{"formula": "Cd2Hg4Se3S3", "sg": "P1", "xc": "PBEsol+D3(BJ)", "remark": "doubtful: it includes the strain energy of another functional's geometry", "E_mix (ref. CdHg2S3 and CdHg2Se3, both Cmc21) [meV/atom]": -1.489}
{"formula": "Cd2Hg4Se5S", "sg": "#8", "xc": "HSE06", "remark": "doubtful: it includes the strain energy of another functional's geometry", "E_mix (ref. CdHg2S3 and CdHg2Se3, both Cmc21) [meV/atom]": -0.287}